4H-germanium
functional: DFT-PBEsol
remark: doubtful
ΔE relative to P43212: -94.53 meV/atom